DFT results

PBEsol+SOC run on MoTaS4 in P-6m2, +1.5% biaxial strain in the (0001) plane finished: electronic DOS in a window of about ±0.2 eV centered on the Fermi energy = 0.383 states/eV per atom
LDA run on omega-Ti, +1% uniaxial strain along [11-20] finished: electronic DOS in a window of about ±0.2 eV centered on the Fermi energy = 1.038 states/eV per atom, Fermi velocity averaged over the Fermi surface = 2.161 10⁵ m/s